Simulation summary

Q: What does GFN1-xTB (tight binding) give for InGa₂AlAs₂P₂ (Pm, no. 6) (1 + 1 superlattice)?
A: The V/N is 23.2 Å^3/atom.

Task: estimate the PBE result for ordered ZnSe₀.₅S₀.₅ (P3m1, no. 156) (2 + 2 superlattice).
Answer: V/N 21.9 Å^3/atom

Q: What does r²SCAN give for InGa₂AlP₄ (Pm, no. 6)?
A: The hole effective mass (harmonic mean over directions) is 0.263 m_e.

Q: What does Stillinger-Weber (force field) give for Hg₂Zn₂SeSTe₂ (P3m1, no. 156) (1 + 1 superlattice)?
A: The stiffness matrix element C44 is 20.89 GPa.

Task: estimate the PET-OMat-S (machine-learned potential) result for ditungsten nitride (R3̄m, no. 166).
Answer: E_f -0.17 eV atom⁻¹
As measured, W2N (Fm-3m) has a formation enthalpy of -0.245 eV/atom (298 K).

Task: estimate the SevenNet-l3i5 (machine-learned potential) result for MgCdZn₂O₄ (P4/mmm, no. 123) (1 + 1 superlattice).
Answer: bulk modulus B 151 GPa

Q: What does rVV10 give for AuBiNCl (R3m, no. 160)?
A: The DOS within ~0.4 eV of EF is 0.613 states/eV per atom.

Task: estimate the PBEsol result for InGaAl₂N₄ (Pm, no. 6) (1 + 1 superlattice).
Answer: hole effective mass (harmonic mean over directions) 0.637 m_e

Task: estimate the revPBE+D3 result for an isolated sheet of lead iodide (two layers, parallel, I over I).
Answer: interlayer binding energy of the bilayer 0.112 J m⁻²

Q: What does r2SCAN+D3(BJ) give for Hf₂S₂TeSe (P2/m, no. 10) (2 + 2 superlattice)?
A: The average distance between Se and its 3 nearest neighbours is 2.667 Å and the average distance between Te and its 3 nearest neighbours is 2.856 Å.

Task: estimate the PBEsol result for NbWRe2P4 (Pmm2) (2 + 2 superlattice).
Answer: E_f -0.50 eV atom⁻¹

Task: estimate the PBEsol result for Li₄Ag₂BiSb (P4̄m2, no. 115) (1 + 1 superlattice).
Answer: E_f -0.42 eV atom⁻¹

Task: estimate the PBE+D3 result for an isolated sheet of indium monotelluride (two layers, parallel, Te over In).
Answer: valence band maximum below the vacuum level 5.03 eV

Task: estimate the PBE result for ordered GaSb₀.₇₅As₀.₂₅ (Cm, no. 8).
Answer: lattice parameter a 16.00 Å, lattice parameter b 4.309 Å, c 7.441 Å, theoretical density 5.257 g/cc, ⟨dNN⟩ 2.597 Å and angle between the a and c axes of the conventional cell 117.7 degrees

Task: estimate the SevenNet-l3i5 (machine-learned potential) result for Cu₂ScGaO₄ (P3̄m1, no. 164) (1 + 1 superlattice).
Answer: E_f -1.83 eV atom⁻¹

Q: What does PBEsol give for Rb₂KAuO (P4/mmm, no. 123)?
A: The lattice parameter a is 5.499 Å, the c is 5.174 Å, the theoretical density is 4.489 g/cc, the ⟨dNN⟩ is 2.890 Å and the average distance between K and its 2 nearest neighbours is 2.587 Å.